## Rb2PdH2(001) surface in I4/mmm, thickness t = 6.3 Å
PBEsol results
ionization potential: 2.0 eV

## Y3ScO6 in R-3, S_O defect (site 2 of 2), sublattice concentration 1/24
LDA results
remark: doubtful: it includes the strain energy of another functional's geometry
substitution energy: 3.4 eV

## CuAl6 in I4/mmm, Co_Cu defect, sublattice concentration 1/5
LDA results
density of states within about 0.4 eV of the Fermi level: 0.339 states/eV per atom

## HfZr3W4Ag4 in I4mm
PBEsol results
density of states within about 0.4 eV of the Fermi level: 0.548 states/eV per atom
shear modulus (Hill average): 61.93 GPa
Young's modulus (Hill average): 165.6 GPa
highest zone-centre vibration of the computed cell: 214.8 cm⁻¹
Poisson's ratio (Hill average): 0.337
longitudinal speed of sound in a polycrystal: 4.466 km/s

## Ti5Mo5Ge3Si3 in Cm, neutral Si vacancy (next to 1 Ge, 5 Mo and 3 Ti), 32-atom cell, from the pure elements
r2SCAN results
defect formation energy: 2.5 eV

## spinel ZnGa2O4 in Fd-3m, Sc substituting for Zn, 1 in 8
r2SCAN results
lattice constant a: 8.375 Å
mean distance from the doped site to its 4 nearest neighbours: 1.986 Å
change in volume per atom: 1.692 %

## La5Cu4P4O4Cl2 in I4/mmm, neutral P_Cl defect, 38-atom simulation cell
r2SCAN results
mean outward shift of the defect site's first shell of neighbours: -0.003 Å
largest shift of a host atom: 0.090 Å

## HfPd14Ag in P4/mmm, neutral V_Pd defect (site 2 of 5), 32-atom cell, chemical potentials of the pure elements
MACE-MPA-0 (machine-learned potential) results
defect formation energy: 1.0 eV

## Hf3ZrC2N2 in C2/m
HSE06 results
calculated band gap: 0.0 eV

## TaRuRhGe in I-4m2, (100) surface, 4.0 Å film
HSE06 results
calculated band gap: 0.0 eV

## MnAgAl2 in P4/mmm
WC results
density of states within about 0.2 eV of the Fermi level: 0.448 states/eV per atom
mean Fermi velocity: 4.474 10⁵ m/s
spin polarisation near the Fermi level: 4.92 %
largest spin moment on one atom: 2.321 μB

## HfO2 in P42/nmc, W substituting for Hf, 12.5% W
r²SCAN+rVV10 results
net spin moment of the cell: 2 μB
largest spin moment on one atom: 1.095 μB